compound & space group & case & method & remark & result & observed \\
\hline
tetragonal PbTiO3 & P4mm & Cl_{O} (next to 1 Ti), 5.56% Cl & HSEsol & - & total spin magnetic moment of the cell 0.999 μB; maximum local spin moment 0.727 μB & - \\
PdSn & Pnma & (010) surface, 3.9 Å film & DFT (PBEsol) & - & γ_surf 1.1 J/m² & - \\
Cs3 I4 La3 Si2 & Cc & Hf_{La} (site 1 of 3), 1 in 6 & DFT (PBEsol) & - & calculated largest spacing between adjacent energy levels near the Fermi level 0.294 eV; calculated energy separation between the highest filled and lowest empty states 0.196 eV & - \\
Al1 Cu2 Ga1 S4 & I-4 & V_{Cu}^{0} (site 1 of 2), under +2.25% of biaxial strain in the (001) plane, 32-atom cell, from the pure elements & SevenNet-0 (machine-learned potential) & - & defect formation enthalpy ΔHf 0.3 eV & - \\
C1 Ge1 Si2 (010) & Cm & 3.4 Å film & DFT (PBE) & - & mean nearest-neighbour (NN) spacing 1.948 Å; film thickness (nucleus to nucleus) 3.385 Å; shortest nearest-neighbor distance 1.798 Å & - \\
Au3 Mo1 Pt3 W1 & I4mm & - & revPBE & - & density of states N(E) averaged over approximately EF ± 0.4 eV 1.471 states/eV per atom & - \\
Ta1 W1 & Cmmm & N_{i}^{0}, 32-atom cell, W-rich & DFT (r2SCAN) & - & defect formation enthalpy ΔHf -1.2 eV & - \\
N2 Ta1 W1 & Pmm2 & Bi_{Ta} (site 2 of 2), 1 in 6 & r2SCAN+SOC & - & density of states N(E) averaged over approximately EF ± 0.4 eV 0.324 states/eV per atom & - \\
Co1 Fe2 & Fmmm & - & DFT (PBEsol) & doubtful & density of states N(E) averaged over approximately EF ± 0.2 eV 0.783 states/eV per atom & - \\
Li2ZnCdP2 & P-4m2 & - & DFT (PBE) & doubtful & mean electronic dielectric constant ε∞ 10.72 & - \\
CsCl & Pm-3m & (110) surface, 8.4 Å film & DFT (r2SCAN) & - & ionization potential (IP) 5.7 eV & CsCl (Pm-3m): ionisation energy 7.71 eV (photoelectric threshold) \\
SnC & Fm-3m & (001) surface, 9.5 Å film & DFT (PBE) & doubtful: it includes the strain energy of another functional's geometry & γ_surf 0.5 J/m² & - \\
CsCl-type CoFe & - & Mn_{Fe}, 1 in 16 & DFT (PBE) & doubtful & density of states N(E) averaged over approximately EF ± 0.4 eV 0.590 states/eV per atom; spin polarization near EF -46.28 % & - \\
zircon-type ScPO4 & I41/amd & (110) surface, 4.7 Å film & DFT (PBE) & - & EA 3.6 eV & - \\
ZrGeO4 & I41/a & neutral Zr vacancy, 24-atom cell & DFT (r2SCAN) & doubtful & total spin magnetic moment of the cell 4.001 μB; maximum local spin moment 0.660 μB & - \\
As1 Ni2 & P-62m & - & DFT (PBEsol) & doubtful & E_form -0.2 eV atom⁻¹ & - \\
Au1 Ca6 Mg1 (010) & C2/m & 8.7 Å film & DFT (PBEsol) & - & work function φ 2.8 eV & - \\
TiNbO4 & Cmmm & (100) surface, 6.7 Å film & DFT (r2SCAN) & - & calculated Eg 0.0 eV & - \\
Pt1 S8 Sn2 V1 & P2 & two-dimensional (2D) nanosheet, 1 layer & PBE+D3(BJ) & - & magnetic moment per atom 0.1 μ_B/atom & - \\
N8 Si3 Zr3 & R3 & V_{N}^{0} (next to 3 Si), 28-atom cell, from the pure elements & DFT-LDA & doubtful: it includes the strain energy of another functional's geometry & defect formation enthalpy ΔHf 5.4 eV & - \\
Al3Ga3As2P4 & Cm & - & DFT (PBEsol) & - & cell volume per atom 21 Å^3/atom & - \\
TaMo4 & R-3m & (0001) surface, 9.1 Å film & DFT (PBEsol) & - & work function φ 4.1 eV & - \\
TaN & - & (11-20) film, about 7 Å thick & DFT (PBEsol) & - & density of states N(E) averaged over approximately EF ± 0.2 eV 0.536 states/eV per atom & - \\
LiH & Fm-3m & (001) surface, 10.1 Å film & RPBE & - & γ_surf 0.2 J/m² & - \\
gamma-Ge3N4 & - & - & PBE0 & - & calculated Eg 4.0 eV & - \\
Mo1 Pt1 Se3 Te1 & P3m1 & I_{Te}, 1 in 4 & r2SCAN+rVV10 & - & density of states N(E) averaged over approximately EF ± 0.4 eV 0.491 states/eV per atom & - \\
Ba3 O9 Sr1 Ta2 & P-3m1 & V_{O}^{0} (6-fold site), 30-atom cell & DFT-LDA & - & average outward movement of the atoms coordinating the defect site 0.025 Å; maximum host-atom displacement 0.179 Å & - \\
F4 I1 K1 & Fmmm & - & SCAN & - & calculated largest spacing between adjacent energy levels near the Fermi level 3.320 eV; calculated energy separation between the highest filled and lowest empty states 3.320 eV & - \\
2H-MoTe2 & P63/mmc & two-dimensional (2D) nanosheet, 3 layers & rev-vdW-DF2 & - & hole effective mass (harmonic mean over directions) 1.983 m_e & - \\
O7 Sc2 Si1 Ti1 & Cm & - & DFT (PBE) & doubtful & electron effective mass 3.19 m_e & - \\
C1 Hf5 N4 & R-3m & V_{N}^{0} (site 1 of 2), 30-atom cell, from the pure elements & DFT (PBE) & - & defect formation enthalpy ΔHf 3.2 eV & - \\
C1 Si7 & R3 & - & RPBE & - & density of states N(E) averaged over approximately EF ± 0.4 eV 0.155 states/eV per atom & - \\